Calculated properties

With PET-OMAD-S (machine-learned potential), we obtain for Ag₇In in Fmmm, No. 69 a bulk modulus of 106 GPa.
With HSE06, we obtain for Ti₂Rh in I4/mmm, No. 139 (-1.5% uniaxial strain parallel to [001]) a calculated band gap of 0.00 eV. Measurements on unstrained Ti2Rh (phase not stated) find a band gap of 0 eV (a metal, no gap).
With r2SCAN-L, we obtain for V2Mn3Al in P4/mmm (remark: doubtful: it includes the strain energy of another functional's geometry) a formation energy of -0.28 eV/atom.
With SevenNet-0 (machine-learned potential), we obtain for Sc₄BSb₂ in I4/mmm, No. 139 ((100) plane strained biaxially by -2%) an energy relative to the unstrained cell of 9.178 meV/atom and a mean in-plane stress, positive in tension of -3.503 GPa.
With rev-vdW-DF2, we obtain for Ta₂VW₃ in P4/mmm, No. 123 a density of states within about 0.2 eV of the Fermi level of 0.787 states/eV per atom.
Calculations on Sc₄TiMnPt₆ in P3̄m1, No. 164 (lattice fixed to that of Sc₄TiMnNi₆) with BEEF-vdW yield a net magnetic moment of 0.23 μB/atom.
Calculations on Mo5Al2C2N in R-3m (at 5 GPa) with LDA yield a density of states within about 0.2 eV of the Fermi level of 0.843 states/eV per atom.
Calculations on C₂H₆N₁₀O₂ in P1̄, No. 2 (pressurized to 2 GPa) with HSE06+D3(BJ) yield a calculated band gap of 4.46 eV.
With r2SCAN, we obtain for In₂AlSb₃ in Cmcm, No. 63 (remark: doubtful: it includes the strain energy of another functional's geometry) a formation energy of 0.01 eV/atom.
With r2SCAN, we obtain for Fe₁₂Al₃Ga in Imm2, No. 44 (FM ordering) a net magnetic moment of 1.77 μB/atom.
Calculations on Mg₂Ni₃As in R3̄m, No. 166 with AM05 yield a density of states within about 0.2 eV of the Fermi level of 0.531 states/eV per atom.
Calculations on AgLiIn₂Te₄ in P1, No. 1 with PET-OMat-S+D3(BJ) (machine-learned potential) yield a bulk modulus of 31 GPa.